DFT results

V2O5 (Pmmn) by a calculation of effective masses (r²SCAN on HSE06's structure, without spin-orbit coupling) -> magnitude of the exchange splitting of the valence band edge 0.00 eV